Calculated properties

| crystal | symmetry | system | functional | remark | calculated energy gap [eV] |
|---|---|---|---|---|---|
| Tl2TiO3 | Pnma | (100)-oriented surface, 6.3 Å thin film | HSE06 hybrid DFT | doubtful: the cells may differ in a second way, such as a distortion that only some of them made, so their differences needn't come from the stated change | 3.5 |